Computed values

We ran r²SCAN on In3Pt2TiY2 (Amm2, #38) and found that its average Bader volume per Y atom is 15.2 Å^3, its average Bader volume per Ti atom is 11.7 Å^3, its average Bader volume per Pt atom is 26.7 Å^3 and its average Bader volume per In atom is 25.7 Å^3. When Ba2HIO6 (Cm) is calculated with r²SCAN, the average Bader volume per Ba atom is 23.4 Å^3, the average Bader volume per H atom is 2.3 Å^3, the average Bader volume per I atom is 8.5 Å^3 and the average Bader volume per O atom is 15.0 Å^3. We ran r2SCAN+rVV10 on C8H10FNO4 (C2, #5) and found that its average Bader volume per C atom is 7.1 Å^3, its average Bader volume per H atom is 4.4 Å^3, its average Bader volume per O atom is 17.4 Å^3, its average Bader volume per N atom is 11.8 Å^3 and its average Bader volume per F atom is 15.1 Å^3. When ScZr4Pt5Sn5 (R3m) is calculated with r²SCAN, the average Bader volume per Sc atom is 11.4 Å^3, the average Bader volume per Zr atom is 14.8 Å^3, the average Bader volume per Pt atom is 27.3 Å^3 and the average Bader volume per Sn atom is 23.5 Å^3.